Relaxed structures from a DFT study of CH3CH2CH2 adsorbed on Al/Cu-terminated η2-CuAl(001) (axes b < c < a)

They can include metastable forms and reference structures, such as a clean host or a free molecule. Learned potentials proposed many of the starting structures, and made any amorphous part.

A slab (Al60C3Cu55H7), relaxed in rev-vdW-DF2 with the first 80 atoms held:
125
Lattice="11.861 0 0 -5.7262 10.3872 0 0 0 30" pbc="T T F"
Al 3.222 1.439 6
Cu 5.719 1.651 6.026
Al -0.295 3.516 6
Cu 2.202 3.728 6.026
Al 8.048 5.594 6
Cu -1.315 5.806 6.026
Al 4.531 7.671 6
Cu 7.028 7.883 6.026
Al 1.013 9.749 6
Cu 3.511 9.961 6.026
Al 8.217 1.863 6.053
Al 4.699 3.94 6.053
Al 1.182 6.018 6.053
Al -2.335 8.095 6.053
Al 6.008 10.173 6.053
Cu 1.074 1.818 7.314
Cu 9.417 3.895 7.314
Cu 5.9 5.973 7.314
Cu 2.382 8.05 7.314
Cu -1.135 10.128 7.314
Cu 10.333 1.429 7.399
Cu 6.815 3.507 7.399
Cu 3.298 5.584 7.399
Cu -0.219 7.662 7.399
Cu -3.737 9.739 7.399
Al 5.745 1.694 8.638
Al 2.228 3.772 8.638
Al -1.29 5.849 8.638
Al 7.054 7.926 8.638
Al 3.536 10.004 8.638
Al 2.954 0.985 8.86
Al -0.563 3.063 8.86
Al 7.78 5.14 8.86
Al 4.263 7.217 8.86
Al 0.745 9.295 8.86
Al 0.163 0.276 9.083
Al 8.507 2.353 9.083
Al 4.989 4.431 9.083
Al 1.472 6.508 9.083
Al -2.046 8.586 9.083
Cu 7.436 0.541 10.321
Cu 3.919 2.618 10.321
Cu 0.401 4.696 10.321
Cu -3.116 6.773 10.321
Cu 5.227 8.851 10.321
Cu 4.834 0.152 10.406
Cu 1.317 2.229 10.406
Cu -2.201 4.307 10.406
Cu 6.143 6.384 10.406
Cu 2.625 8.462 10.406
Al 9.552 0.107 11.668
Cu 0.189 0.319 11.694
Al 2.686 0.531 11.72
Al 6.035 2.185 11.668
Cu 8.532 2.397 11.694
Al -0.832 2.608 11.72
Al 2.517 4.262 11.668
Cu 5.015 4.474 11.694
Al 7.512 4.686 11.72
Al -1 6.34 11.668
Cu 1.497 6.551 11.694
Al 3.995 6.763 11.72
Al -4.518 8.417 11.668
Cu -2.02 8.629 11.694
Al 0.477 8.841 11.72
Cu 7.404 0.486 12.982
Cu 3.886 2.564 12.982
Cu 0.369 4.641 12.982
Cu -3.148 6.718 12.982
Cu 5.195 8.796 12.982
Cu 4.802 0.097 13.067
Cu 1.284 2.175 13.067
Cu -2.233 4.252 13.067
Cu 6.111 6.33 13.067
Cu 2.593 8.407 13.067
Al 0.214 0.362 14.305
Al 8.557 2.44 14.305
Al 5.04 4.517 14.305
Al 1.523 6.595 14.305
Al -1.995 8.672 14.305
Al 5.789 1.761 14.533
Al 2.268 3.839 14.534
Al -1.251 5.918 14.535
Al 7.091 7.996 14.534
Al 3.545 10.019 14.616
Al 4.318 7.237 14.732
Al 0.735 9.352 14.73
Al 2.983 1.04 14.756
Al -0.53 3.12 14.754
Al 7.815 5.191 14.756
Cu 10.259 1.305 16.044
Cu 6.738 3.378 16.068
Cu 3.216 5.451 16.068
Cu -0.293 7.525 16.072
Cu -3.813 9.608 16.069
Cu 7.72 0.976 16.173
Cu 4.186 3.061 16.177
Cu 0.672 5.154 16.194
Cu -2.859 7.223 16.181
Cu 5.469 9.308 16.168
Al 0.591 1.003 17.109
Al 8.935 3.077 17.113
Al 5.415 5.167 17.111
Al 1.946 7.302 17.1
Al -1.607 9.316 17.11
Cu 4.365 7.396 17.216
Cu 0.856 9.471 17.214
Cu 3.06 1.149 17.264
Al 5.55 1.324 17.317
Cu -0.465 3.23 17.261
Al 2.009 3.395 17.31
Cu 7.872 5.312 17.262
Al -1.516 5.475 17.31
Al 6.819 7.577 17.322
Al 3.392 9.764 17.654
C 3.804 10.291 19.547
H 10.632 0.003 19.589
H 9.121 0.914 19.738
H 1.27 9.094 19.876
H 3.628 8.28 20.352
C 3.315 9.308 20.617
C 1.801 9.345 20.812
H 1.468 10.352 21.109
H 1.47 8.634 21.584
H 3.804 9.526 21.584

A slab (Al60C3Cu55H7), relaxed in rev-vdW-DF2 with the first 80 atoms held:
125
Lattice="11.861 0 0 -5.7262 10.3872 0 0 0 30" pbc="T T F"
Al 3.222 1.439 6
Cu 5.719 1.651 6.026
Al -0.295 3.516 6
Cu 2.202 3.728 6.026
Al 8.048 5.594 6
Cu -1.315 5.806 6.026
Al 4.531 7.671 6
Cu 7.028 7.883 6.026
Al 1.013 9.749 6
Cu 3.511 9.961 6.026
Al 8.217 1.863 6.053
Al 4.699 3.94 6.053
Al 1.182 6.018 6.053
Al -2.335 8.095 6.053
Al 6.008 10.173 6.053
Cu 1.074 1.818 7.314
Cu 9.417 3.895 7.314
Cu 5.9 5.973 7.314
Cu 2.382 8.05 7.314
Cu -1.135 10.128 7.314
Cu 10.333 1.429 7.399
Cu 6.815 3.507 7.399
Cu 3.298 5.584 7.399
Cu -0.219 7.662 7.399
Cu -3.737 9.739 7.399
Al 5.745 1.694 8.638
Al 2.228 3.772 8.638
Al -1.29 5.849 8.638
Al 7.054 7.926 8.638
Al 3.536 10.004 8.638
Al 2.954 0.985 8.86
Al -0.563 3.063 8.86
Al 7.78 5.14 8.86
Al 4.263 7.217 8.86
Al 0.745 9.295 8.86
Al 0.163 0.276 9.083
Al 8.507 2.353 9.083
Al 4.989 4.431 9.083
Al 1.472 6.508 9.083
Al -2.046 8.586 9.083
Cu 7.436 0.541 10.321
Cu 3.919 2.618 10.321
Cu 0.401 4.696 10.321
Cu -3.116 6.773 10.321
Cu 5.227 8.851 10.321
Cu 4.834 0.152 10.406
Cu 1.317 2.229 10.406
Cu -2.201 4.307 10.406
Cu 6.143 6.384 10.406
Cu 2.625 8.462 10.406
Al 9.552 0.107 11.668
Cu 0.189 0.319 11.694
Al 2.686 0.531 11.72
Al 6.035 2.185 11.668
Cu 8.532 2.397 11.694
Al -0.832 2.608 11.72
Al 2.517 4.262 11.668
Cu 5.015 4.474 11.694
Al 7.512 4.686 11.72
Al -1 6.34 11.668
Cu 1.497 6.551 11.694
Al 3.995 6.763 11.72
Al -4.518 8.417 11.668
Cu -2.02 8.629 11.694
Al 0.477 8.841 11.72
Cu 7.404 0.486 12.982
Cu 3.886 2.564 12.982
Cu 0.369 4.641 12.982
Cu -3.148 6.718 12.982
Cu 5.195 8.796 12.982
Cu 4.802 0.097 13.067
Cu 1.284 2.175 13.067
Cu -2.233 4.252 13.067
Cu 6.111 6.33 13.067
Cu 2.593 8.407 13.067
Al 0.214 0.362 14.305
Al 8.557 2.44 14.305
Al 5.04 4.517 14.305
Al 1.523 6.595 14.305
Al -1.995 8.672 14.305
Al 5.786 1.763 14.534
Al 2.266 3.839 14.536
Al -1.254 5.92 14.533
Al 3.58 10.072 14.532
Al 7.064 7.938 14.615
Al 7.836 5.158 14.732
Al 4.253 7.274 14.731
Al 2.988 1.042 14.75
Al -0.531 3.114 14.754
Al 0.774 9.35 14.756
Cu -3.813 9.617 16.036
Cu 10.257 1.297 16.07
Cu 6.731 3.377 16.072
Cu 3.223 5.446 16.071
Cu -0.296 7.53 16.069
Cu 7.704 0.983 16.18
Cu 4.188 3.077 16.193
Cu 0.658 5.141 16.179
Cu -2.875 7.231 16.174
Cu 5.509 9.278 16.156
Al 0.584 0.982 17.141
Al 8.932 3.089 17.111
Al 5.457 5.226 17.112
Al 1.91 7.236 17.11
Al -1.621 9.312 17.108
Cu 7.881 5.321 17.218
Cu 4.369 7.393 17.215
Cu 3.052 1.15 17.254
Al 5.524 1.316 17.308
Cu -0.472 3.229 17.261
Al 1.997 3.388 17.308
Al -1.525 5.494 17.318
Cu 0.85 9.458 17.262
Al 3.342 9.628 17.314
Al 6.902 7.676 17.654
H -5.209 10.38 19.248
C 7.266 8.317 19.521
H -3.504 8.494 19.593
H 5.417 9.356 19.973
C 6.505 9.55 19.987
H 7.048 7.467 20.196
C -4.93 10.081 21.355
H -3.861 10.343 21.354
H 0.224 0.59 21.64
H -5.085 9.316 22.131

A slab (Al60C3Cu55H7), relaxed in rev-vdW-DF2 with the first 80 atoms held:
125
Lattice="11.861 0 0 -5.7262 10.3872 0 0 0 30" pbc="T T F"
Al 3.222 1.439 6
Cu 5.719 1.651 6.026
Al -0.295 3.516 6
Cu 2.202 3.728 6.026
Al 8.048 5.594 6
Cu -1.315 5.806 6.026
Al 4.531 7.671 6
Cu 7.028 7.883 6.026
Al 1.013 9.749 6
Cu 3.511 9.961 6.026
Al 8.217 1.863 6.053
Al 4.699 3.94 6.053
Al 1.182 6.018 6.053
Al -2.335 8.095 6.053
Al 6.008 10.173 6.053
Cu 1.074 1.818 7.314
Cu 9.417 3.895 7.314
Cu 5.9 5.973 7.314
Cu 2.382 8.05 7.314
Cu -1.135 10.128 7.314
Cu 10.333 1.429 7.399
Cu 6.815 3.507 7.399
Cu 3.298 5.584 7.399
Cu -0.219 7.662 7.399
Cu -3.737 9.739 7.399
Al 5.745 1.694 8.638
Al 2.228 3.772 8.638
Al -1.29 5.849 8.638
Al 7.054 7.926 8.638
Al 3.536 10.004 8.638
Al 2.954 0.985 8.86
Al -0.563 3.063 8.86
Al 7.78 5.14 8.86
Al 4.263 7.217 8.86
Al 0.745 9.295 8.86
Al 0.163 0.276 9.083
Al 8.507 2.353 9.083
Al 4.989 4.431 9.083
Al 1.472 6.508 9.083
Al -2.046 8.586 9.083
Cu 7.436 0.541 10.321
Cu 3.919 2.618 10.321
Cu 0.401 4.696 10.321
Cu -3.116 6.773 10.321
Cu 5.227 8.851 10.321
Cu 4.834 0.152 10.406
Cu 1.317 2.229 10.406
Cu -2.201 4.307 10.406
Cu 6.143 6.384 10.406
Cu 2.625 8.462 10.406
Al 9.552 0.107 11.668
Cu 0.189 0.319 11.694
Al 2.686 0.531 11.72
Al 6.035 2.185 11.668
Cu 8.532 2.397 11.694
Al -0.832 2.608 11.72
Al 2.517 4.262 11.668
Cu 5.015 4.474 11.694
Al 7.512 4.686 11.72
Al -1 6.34 11.668
Cu 1.497 6.551 11.694
Al 3.995 6.763 11.72
Al -4.518 8.417 11.668
Cu -2.02 8.629 11.694
Al 0.477 8.841 11.72
Cu 7.404 0.486 12.982
Cu 3.886 2.564 12.982
Cu 0.369 4.641 12.982
Cu -3.148 6.718 12.982
Cu 5.195 8.796 12.982
Cu 4.802 0.097 13.067
Cu 1.284 2.175 13.067
Cu -2.233 4.252 13.067
Cu 6.111 6.33 13.067
Cu 2.593 8.407 13.067
Al 0.214 0.362 14.305
Al 8.557 2.44 14.305
Al 5.04 4.517 14.305
Al 1.523 6.595 14.305
Al -1.995 8.672 14.305
Al 5.785 1.762 14.534
Al 2.263 3.845 14.531
Al 7.1 7.994 14.532
Al 3.575 10.069 14.539
Al -1.282 5.863 14.621
Al -0.506 3.084 14.734
Al 7.771 5.197 14.728
Al 2.988 1.038 14.755
Al 4.295 7.271 14.752
Al 0.776 9.351 14.753
Cu 10.249 1.302 16.071
Cu 6.741 3.37 16.07
Cu 3.223 5.454 16.066
Cu -0.292 7.534 16.057
Cu -3.815 9.611 16.065
Cu 7.71 1.003 16.195
Cu 4.177 3.066 16.175
Cu 0.642 5.161 16.183
Cu -2.826 7.209 16.179
Cu 5.496 9.296 16.176
Al 0.589 1.015 17.11
Al 8.98 3.157 17.106
Al 5.426 5.16 17.112
Al 1.909 7.244 17.103
Al -1.617 9.315 17.105
Cu -0.46 3.248 17.22
Cu 7.887 5.317 17.204
Cu 3.046 1.156 17.262
Al 5.52 1.323 17.309
Al 1.996 3.416 17.309
Cu 4.374 7.383 17.257
Al 6.86 7.554 17.314
Cu 0.846 9.468 17.256
Al 3.32 9.629 17.316
Al -1.421 5.616 17.689
H 1.412 6.126 19.243
C -1.361 6.119 19.638
H -0.284 8.011 19.57
H -2.377 6.512 19.828
H -1.301 5.157 20.184
C 1.089 6.488 20.241
C -0.311 7.089 20.185
H 1.841 7.206 20.6
H 1.115 5.6 20.894
H -0.591 7.423 21.201

A slab (Al60C3Cu55H7), relaxed in rev-vdW-DF2 with the first 80 atoms held:
125
Lattice="11.861 0 0 -5.7262 10.3872 0 0 0 30" pbc="T T F"
Al 3.222 1.439 6
Cu 5.719 1.651 6.026
Al -0.295 3.516 6
Cu 2.202 3.728 6.026
Al 8.048 5.594 6
Cu -1.315 5.806 6.026
Al 4.531 7.671 6
Cu 7.028 7.883 6.026
Al 1.013 9.749 6
Cu 3.511 9.961 6.026
Al 8.217 1.863 6.053
Al 4.699 3.94 6.053
Al 1.182 6.018 6.053
Al -2.335 8.095 6.053
Al 6.008 10.173 6.053
Cu 1.074 1.818 7.314
Cu 9.417 3.895 7.314
Cu 5.9 5.973 7.314
Cu 2.382 8.05 7.314
Cu -1.135 10.128 7.314
Cu 10.333 1.429 7.399
Cu 6.815 3.507 7.399
Cu 3.298 5.584 7.399
Cu -0.219 7.662 7.399
Cu -3.737 9.739 7.399
Al 5.745 1.694 8.638
Al 2.228 3.772 8.638
Al -1.29 5.849 8.638
Al 7.054 7.926 8.638
Al 3.536 10.004 8.638
Al 2.954 0.985 8.86
Al -0.563 3.063 8.86
Al 7.78 5.14 8.86
Al 4.263 7.217 8.86
Al 0.745 9.295 8.86
Al 0.163 0.276 9.083
Al 8.507 2.353 9.083
Al 4.989 4.431 9.083
Al 1.472 6.508 9.083
Al -2.046 8.586 9.083
Cu 7.436 0.541 10.321
Cu 3.919 2.618 10.321
Cu 0.401 4.696 10.321
Cu -3.116 6.773 10.321
Cu 5.227 8.851 10.321
Cu 4.834 0.152 10.406
Cu 1.317 2.229 10.406
Cu -2.201 4.307 10.406
Cu 6.143 6.384 10.406
Cu 2.625 8.462 10.406
Al 9.552 0.107 11.668
Cu 0.189 0.319 11.694
Al 2.686 0.531 11.72
Al 6.035 2.185 11.668
Cu 8.532 2.397 11.694
Al -0.832 2.608 11.72
Al 2.517 4.262 11.668
Cu 5.015 4.474 11.694
Al 7.512 4.686 11.72
Al -1 6.34 11.668
Cu 1.497 6.551 11.694
Al 3.995 6.763 11.72
Al -4.518 8.417 11.668
Cu -2.02 8.629 11.694
Al 0.477 8.841 11.72
Cu 7.404 0.486 12.982
Cu 3.886 2.564 12.982
Cu 0.369 4.641 12.982
Cu -3.148 6.718 12.982
Cu 5.195 8.796 12.982
Cu 4.802 0.097 13.067
Cu 1.284 2.175 13.067
Cu -2.233 4.252 13.067
Cu 6.111 6.33 13.067
Cu 2.593 8.407 13.067
Al 0.214 0.362 14.305
Al 8.557 2.44 14.305
Al 5.04 4.517 14.305
Al 1.523 6.595 14.305
Al -1.995 8.672 14.305
Al 2.276 3.843 14.525
Al -1.25 5.917 14.534
Al 7.093 7.995 14.535
Al 3.573 10.074 14.533
Al 5.752 1.706 14.619
Al 2.944 1.044 14.731
Al 0.8 9.313 14.731
Al -0.533 3.117 14.756
Al 7.812 5.198 14.751
Al 4.297 7.268 14.755
Cu 6.739 3.385 16.038
Cu 10.258 1.296 16.068
Cu 3.222 5.453 16.069
Cu -0.304 7.53 16.07
Cu -3.81 9.602 16.072
Cu 7.676 0.998 16.17
Cu 4.206 3.048 16.174
Cu 0.666 5.139 16.175
Cu -2.847 7.232 16.195
Cu 5.485 9.296 16.18
Al 0.601 1.002 17.113
Al 8.935 3.083 17.099
Al 5.408 5.134 17.149
Al 1.898 7.242 17.11
Al -1.576 9.379 17.111
Cu 3.065 1.159 17.217
Cu 0.848 9.473 17.216
Cu -0.459 3.225 17.263
Al 2.026 3.395 17.294
Cu 7.876 5.304 17.256
Al -1.51 5.471 17.31
Cu 4.354 7.383 17.262
Al 6.822 7.542 17.306
Al 3.302 9.65 17.318
Al 5.595 1.435 17.669
H 5.076 3.994 19.322
C 6.066 2.059 19.525
H 7.14 2.319 19.47
H 3.323 2.231 19.924
C 5.258 3.218 20.107
H 6 1.18 20.193
C 3.912 2.781 20.677
H 5.832 3.75 20.887
H 3.311 3.637 21.02
H 4.06 2.103 21.533

A slab (Al60C3Cu55H7), relaxed in rev-vdW-DF2 with the first 80 atoms held:
125
Lattice="11.861 0 0 -5.7262 10.3872 0 0 0 30" pbc="T T F"
Al 3.222 1.439 6
Cu 5.719 1.651 6.026
Al -0.295 3.516 6
Cu 2.202 3.728 6.026
Al 8.048 5.594 6
Cu -1.315 5.806 6.026
Al 4.531 7.671 6
Cu 7.028 7.883 6.026
Al 1.013 9.749 6
Cu 3.511 9.961 6.026
Al 8.217 1.863 6.053
Al 4.699 3.94 6.053
Al 1.182 6.018 6.053
Al -2.335 8.095 6.053
Al 6.008 10.173 6.053
Cu 1.074 1.818 7.314
Cu 9.417 3.895 7.314
Cu 5.9 5.973 7.314
Cu 2.382 8.05 7.314
Cu -1.135 10.128 7.314
Cu 10.333 1.429 7.399
Cu 6.815 3.507 7.399
Cu 3.298 5.584 7.399
Cu -0.219 7.662 7.399
Cu -3.737 9.739 7.399
Al 5.745 1.694 8.638
Al 2.228 3.772 8.638
Al -1.29 5.849 8.638
Al 7.054 7.926 8.638
Al 3.536 10.004 8.638
Al 2.954 0.985 8.86
Al -0.563 3.063 8.86
Al 7.78 5.14 8.86
Al 4.263 7.217 8.86
Al 0.745 9.295 8.86
Al 0.163 0.276 9.083
Al 8.507 2.353 9.083
Al 4.989 4.431 9.083
Al 1.472 6.508 9.083
Al -2.046 8.586 9.083
Cu 7.436 0.541 10.321
Cu 3.919 2.618 10.321
Cu 0.401 4.696 10.321
Cu -3.116 6.773 10.321
Cu 5.227 8.851 10.321
Cu 4.834 0.152 10.406
Cu 1.317 2.229 10.406
Cu -2.201 4.307 10.406
Cu 6.143 6.384 10.406
Cu 2.625 8.462 10.406
Al 9.552 0.107 11.668
Cu 0.189 0.319 11.694
Al 2.686 0.531 11.72
Al 6.035 2.185 11.668
Cu 8.532 2.397 11.694
Al -0.832 2.608 11.72
Al 2.517 4.262 11.668
Cu 5.015 4.474 11.694
Al 7.512 4.686 11.72
Al -1 6.34 11.668
Cu 1.497 6.551 11.694
Al 3.995 6.763 11.72
Al -4.518 8.417 11.668
Cu -2.02 8.629 11.694
Al 0.477 8.841 11.72
Cu 7.404 0.486 12.982
Cu 3.886 2.564 12.982
Cu 0.369 4.641 12.982
Cu -3.148 6.718 12.982
Cu 5.195 8.796 12.982
Cu 4.802 0.097 13.067
Cu 1.284 2.175 13.067
Cu -2.233 4.252 13.067
Cu 6.111 6.33 13.067
Cu 2.593 8.407 13.067
Al 0.214 0.362 14.305
Al 8.557 2.44 14.305
Al 5.04 4.517 14.305
Al 1.523 6.595 14.305
Al -1.995 8.672 14.305
Al 5.784 1.771 14.525
Al -1.246 5.915 14.533
Al 7.095 7.994 14.535
Al 3.577 10.071 14.534
Al 2.235 3.784 14.619
Al 3.01 1.004 14.731
Al -0.574 3.119 14.731
Al 7.808 5.194 14.755
Al 4.298 7.274 14.751
Al 0.778 9.348 14.756
Cu 3.228 5.458 16.038
Cu 10.259 1.291 16.07
Cu 6.737 3.377 16.068
Cu -0.299 7.531 16.067
Cu -3.821 9.608 16.072
Cu 7.697 0.987 16.175
Cu 4.156 3.077 16.173
Cu 0.686 5.126 16.171
Cu -2.85 7.213 16.18
Cu 5.499 9.307 16.195
Al 0.63 1.07 17.111
Al 8.944 3.081 17.11
Al 5.403 5.136 17.148
Al 1.903 7.235 17.1
Al -1.621 9.319 17.113
Cu 3.053 1.166 17.215
Cu -0.457 3.238 17.215
Al 5.513 1.336 17.294
Cu 7.881 5.3 17.262
Al -1.487 5.473 17.318
Cu 4.361 7.38 17.257
Al 6.829 7.538 17.306
Cu 0.838 9.465 17.263
Al 3.312 9.628 17.31
Al 2.073 3.514 17.668
H 4.572 4.225 19.341
C 2.398 4.223 19.524
H 2.145 5.297 19.465
H 3.798 1.856 19.912
C 3.793 4.027 20.117
H 1.638 3.767 20.187
C 4.01 2.624 20.676
H 3.996 4.772 20.907
H 5.042 2.475 21.029
H 3.33 2.438 21.523
